Computed values

* MoNbCN [No. 160], external pressure of 3 GPa: MACE-MPA-0 (machine-learned potential) volume 10.6 Å³ per atom
* HfWTi2Si4 [No. 6]: PET-MAD-S 1.6 (machine-learned potential) Voigt–Reuss–Hill shear modulus 97.09 GPa, isotropic Young's modulus in the Voigt–Reuss–Hill (VRH) scheme 243.4 GPa